Simulation summary

* TiNiCuAl (F$\bar{4}$3m, No. 216), +1% biaxial strain in (001), no Poisson relaxation: PBEsol N(E) within ~0.2 eV of E$_F$ 0.522 states/eV per atom, average Fermi velocity 3.118 10⁵ m/s, strain energy E$_s$ 2.773 meV/atom, mean in-plane stress σ$_∥$ (positive = tensile) 3.362 GPa
* AgInSn (Ima2, No. 46): optPBE-vdW N(E) within ~0.2 eV of E$_F$ 0.448 states/eV per atom